| Crystal | Case | Functional | Remark | log10[k_des(product) (s⁻¹)] at 250 °C | log10 of the reaction probability at 250 °C |
|---|---|---|---|---|---|
| methylated a-SiO2 (SiOCH model) with 2.8 Si-CH3 and 1.4 OH per nm² | reaction O-H* + Ru(EtCp)2 → O-Ru(EtCp)* + EtCpH (Ru(EtCp)2 = bis(ethylcyclopentadienyl)ruthenium) at a full inhibitor layer of methanesulfonic acid (bound by MeSO3H + OH* → CH3SO3* + H2O; 0.7 per nm²), surface cell area 1.45 nm², p = 10 Pa | transition-state theory on r2SCAN+rVV10 | not checked against measurements; one patch of a glass that a learned potential made; the slab may have a lower form; with estimated vibrations | 6.8 | -22.6 |